First-principles data

compound	system	method	result
intermediate in the aqueous cleavage of the Y-O bond of YF2(H2O)-OY(OH)2(H2O) (a cluster model of Y2O3) by H2O2 (keeping its O-O bond)	3 further explicit waters, etchant at 1 mol/L, a path on which the metal first binds the new group; at this point: with the bond whole and a new group other than water on the metal	ωB97M-V/SMD//B3LYP-D4	Y-O Wiberg bond order (bond to the leaving group) 0.49; intrinsic atomic orbital (IAO) charge on the Y center 1.50 e; IAO charge on the leaving O -0.83 e
the third transition state in the aqueous cleavage of the Y-O bond of YF2(H2O)-OY(OH)2(H2O) (a cluster model of Y2O3) by HF	3 further explicit waters, etchant at 1 mol/L, a path on which the metal first binds the new group; at this point: Y-O breaks	ωB97M-V/SMD//B3LYP-D4	Y-O Wiberg bond order (bond to the leaving group) 0.09; intrinsic atomic orbital (IAO) charge on the Y center 1.57 e; IAO charge on the leaving O -0.70 e
Y(OH)F(H2O)–OY(OH)2(H2O) molecule in water	before any attack on the bond shown by the dash, its lowest tautomer has a proton moved	ωB97M-V/SMD//B3LYP-D4	Y-O Wiberg bond order (bond to the leaving group) 0.48; intrinsic atomic orbital (IAO) charge on the Y center 1.62 e; IAO charge on the leaving O -0.84 e; orbital energy of the HOMO -10.507 eV; LUMO eigenvalue (state may have diffuse character) 0.458 eV
the transition state in the aqueous cleavage of the Y-O bond of Y(OH)2(H2O)-OY(OH)2(H2O) (a cluster model of Y2O3) by acid hydrolysis with H3O⁺	3 further explicit waters, etchant at 1 mol/L, hydrolysis; at this point: Y-O breaks	ωB97M-V/SMD//B3LYP-D4	Y-O Wiberg bond order (bond to the leaving group) 0.08; intrinsic atomic orbital (IAO) charge on the Y center 1.54 e; IAO charge on the leaving O -0.88 e
third transition state in the aqueous cleavage of the Y-O bond of Y(OH)2(H2O)-OSi(OH)3 (a cluster model of a silicate of Y) by H3PO4	3 further explicit waters, etchant at 1 mol/L, a path on which the metal first binds the new group; at this point: Y-O breaks	ωB97M-V/SMD//B3LYP-D4	Y-O Wiberg bond order (bond to the leaving group) 0.09; intrinsic atomic orbital (IAO) charge on the Y center 1.51 e; IAO charge on the leaving O -0.91 e
first transition state in the aqueous cleavage of the Y-O bond of YCl2(H2O)-OY(OH)2(H2O) (a cluster model of Y2O3) by H2O2 (keeping its O-O bond)	3 further explicit waters, etchant at 1 mol/L, a path on which the metal first binds the new group; at this point: Y-O forms	ωB97M-V/SMD//B3LYP-D4	Y-O Wiberg bond order (bond to the leaving group) 0.37; intrinsic atomic orbital (IAO) charge on the Y center 1.26 e; IAO charge on the leaving O -0.81 e; Wiberg bond index of the forming Y–O bond 0.08
INT2 for Y–O cleavage by HF in the Y2O3 cluster model YF2(H2O)-OY(OH)2(H2O) in aqueous solution	3 further explicit waters, etchant at 1 mol/L, a path on which the metal first binds the new group; at this point: with the bond whole and a new group other than water on the metal	ωB97M-V/SMD//B3LYP-D4	Y-O Wiberg bond order (bond to the leaving group) 0.22; intrinsic atomic orbital (IAO) charge on the Y center 1.53 e; IAO charge on the leaving O -0.68 e
third intermediate in the aqueous cleavage of the Y-O bond of Y(OH)2(H2O)-OSi(OH)3 (a cluster model of a silicate of Y) by HF2⁻	3 further explicit waters, etchant at 1 mol/L, a path on which the metal first binds the new group; at this point: with the bond whole and a new group other than water on the metal	ωB97M-V/SMD//B3LYP-D4	Y-O Wiberg bond order (bond to the leaving group) 0.27; intrinsic atomic orbital (IAO) charge on the Y center 1.46 e; IAO charge on the leaving O -0.88 e
the first transition state in the aqueous cleavage of the Y-O bond of Y(OH)2(H2O)-OSi(OH)3 (a cluster model of a silicate of Y) by H3PO4	3 further explicit waters, etchant at 1 mol/L, a path on which the metal first binds the new group; at this point: Y-O forms	ωB97M-V/SMD//B3LYP-D4	Y-O Wiberg bond order (bond to the leaving group) 0.67; intrinsic atomic orbital (IAO) charge on the Y center 1.56 e; IAO charge on the leaving O -1.00 e; Wiberg bond index of the forming Y–O bond 0.09
Y2O3 model cluster YCl2(H2O)-OY(OH)2(H2O) at the second transition state of its yttrium–oxygen bond scission by HCl in aqueous medium	3 further explicit waters, etchant at 1 mol/L, its parts already together, a path on which the metal first binds the new group; at this point: 2 H transfers	ωB97M-V/SMD//B3LYP-D4	Y-O Wiberg bond order (bond to the leaving group) 0.25; intrinsic atomic orbital (IAO) charge on the Y center 1.12 e; IAO charge on the leaving O -0.69 e
second intermediate in the aqueous cleavage of the Y-O bond of Y(OH)2(H2O)-OSi(OH)3 (a cluster model of a silicate of Y) by F⁻	3 further explicit waters, etchant at 1 mol/L, a path on which the metal first binds the new group; at this point: with the bond whole and a new group other than water on the metal	ωB97M-V/SMD//B3LYP-D4	Y-O Wiberg bond order (bond to the leaving group) 0.25; intrinsic atomic orbital (IAO) charge on the Y center 1.45 e; IAO charge on the leaving O -0.89 e; WBI of the newly formed Y–F bond 0.63
the intermediate in the aqueous cleavage of the Y-O bond of Y(OH)2(H2O)-OY(OH)2(H2O) (a cluster model of Y2O3) by HF	3 further explicit waters, etchant at 1 mol/L, a path on which the metal first binds the new group; at this point: with the bond whole and a new group other than water on the metal	ωB97M-V/SMD//B3LYP-D4	Y-O Wiberg bond order (bond to the leaving group) 0.45; intrinsic atomic orbital (IAO) charge on the Y center 1.52 e; IAO charge on the leaving O -0.84 e; WBI of the newly formed Y–F bond 0.62
1st TS of Y-O scission in Y2O3 wet etching (etchant H3PO4, water solvent, cluster model Y(OH)F(H2O)-OY(OH)2(H2O))	3 further explicit waters, etchant at 1 mol/L, a path on which the metal first binds the new group; at this point: Y-O forms	ωB97M-V/SMD//B3LYP-D4	Y-O Wiberg bond order (bond to the leaving group) 0.47; intrinsic atomic orbital (IAO) charge on the Y center 1.60 e; IAO charge on the leaving O -0.83 e; Wiberg bond index of the forming Y–O bond 0.07
the third transition state in the aqueous cleavage of the Y-O bond of Y(OH)2(H2O)-OY(OH)2(H2O) (a cluster model of Y2O3) by H2O2 (keeping its O-O bond)	3 further explicit waters, etchant at 1 mol/L, a path on which the metal first binds the new group; at this point: Y-O breaks	ωB97M-V/SMD//B3LYP-D4	Y-O Wiberg bond order (bond to the leaving group) 0.09; intrinsic atomic orbital (IAO) charge on the Y center 1.51 e; IAO charge on the leaving O -0.87 e
TS2 (Y–O bond cleavage, Y2O3 model cluster YF2(H2O)-OY(OH)2(H2O), aqueous F⁻ etchant)	3 further explicit waters, etchant at 1 mol/L, a path on which the metal first binds the new group; at this point: 2 H transfers	ωB97M-V/SMD//B3LYP-D4	Y-O Wiberg bond order (bond to the leaving group) 0.27; intrinsic atomic orbital (IAO) charge on the Y center 1.48 e; IAO charge on the leaving O -0.76 e
second transition state in the aqueous cleavage of the Y-O bond of Y(OH)F(H2O)-OY(OH)2(H2O) (a cluster model of Y2O3) by H2O2 (keeping its O-O bond)	3 further explicit waters, etchant at 1 mol/L, a path on which the metal first binds the new group; at this point: Y-O breaks	ωB97M-V/SMD//B3LYP-D4	Y-O Wiberg bond order (bond to the leaving group) 0.07; intrinsic atomic orbital (IAO) charge on the Y center 1.49 e; IAO charge on the leaving O -0.88 e
the intermediate in the aqueous cleavage of the Y-O bond of YCl2(H2O)-OY(OH)2(H2O) (a cluster model of Y2O3) by HF with H3O⁺	3 further explicit waters, etchant at 1 mol/L, its parts already together, a path on which the metal first binds the new group; at this point: with the bond whole and a new group other than water on the metal	ωB97M-V/SMD//B3LYP-D4	Y-O Wiberg bond order (bond to the leaving group) 0.45; intrinsic atomic orbital (IAO) charge on the Y center 1.24 e; IAO charge on the leaving O -0.81 e; WBI of the newly formed Y–F bond 0.53